Simulation summary

crystal  symmetry  case  functional  remark  electron work function [eV]
LaRhGe  C2/m, No. 12  (001) surface plane, d_slab = 20.7 Å  r²SCAN  -  2.55
Cu6Zn5Al  Cmmm, No. 65  (010) surface plane, d_slab = 18.9 Å  r2SCAN+rVV10  -  4.93
LiTaIrAl  F-43m, No. 216  (110) surface plane, d_slab = 10.8 Å  HSE  -  3.79
SrCaRhGa  -  (11-20)-oriented film, ca. 11 Å thick, in the ordered crystal's own setting  BEEF-vdW  -  3.23
Hf2MoRu  P4/mmm, No. 123  (110) surface plane, d_slab = 11.4 Å  DFT-LDA  -  4.50
MgScAu2  -  (110)-oriented film, around 9 Å in thickness  r²SCAN  -  3.77
MgNb2Rh3  P4/mmm, No. 123  (110) surface plane, d_slab = 8.2 Å  GGA-PBEsol  -  4.47
Rh4Ni  I4/m, No. 87  (100) surface plane, d_slab = 8.8 Å  HSE  -  4.72
TiIr3  P63/mmc  (10-10) surface, 9.5 Å film  r²SCAN  -  4.39
AsSeCl  -  neutral As-on-Se antisite in a sheet, 36-atom cell  GGA-PBEsol  doubtful  5.51
Pd13Si2  P-1  (100) surface, 9.7 Å film  WC  -  4.65
rock salt americium phosphide  -  (001) surface plane, d_slab = 11.2 Å  PBEsol+SOC  -  3.67
LaRu2Si2N  I4/mmm, No. 139  (100) surface plane, d_slab = 4.1 Å  r2SCAN+SOC  -  4.21
Rh2In3  P-3m1, No. 164  (0001) surface plane, d_slab = 21.9 Å  r²SCAN  -  4.33
PdZn5  Amm2, No. 38  (110) surface plane, d_slab = 7.0 Å  HSE  -  4.48
Ti2CO  -  (110)-oriented film, t ≈ 8 Å, outermost Ti atoms replaced with V  HSE  doubtful: the result may owe much to the strain of another method's geometry  4.41
Co2Ge3  C2/c  (010) surface, 9.9 Å film  GGA-PBEsol  -  4.54
LaZn2In  Pmma, No. 51  (001) surface plane, d_slab = 15.3 Å  r2SCAN+SOC  -  3.49
Ti2Al3  -  (100)-oriented film, parent-cubic {110} orientation, thickness of about 8 Å, with replacement of the outermost aluminum by germanium  r²SCAN  -  3.85
TaIr2Cu  I4/mmm, No. 139  (100) surface plane, d_slab = 7.9 Å  rev-vdW-DF2  -  5.08
NbW4  C2/m  (100) surface, 19.4 Å film  HSE03  -  4.39
Sr4Mg3  I4/mmm  (101) surface, 8.1 Å film  HSE  -  2.58
Hf6AlN  R-3  (11-20) surface, 8.3 Å film  r²SCAN  -  3.69
NbVMo2B4  Amm2, No. 38  (010) surface plane, d_slab = 7.9 Å  r2SCAN+SOC  -  4.23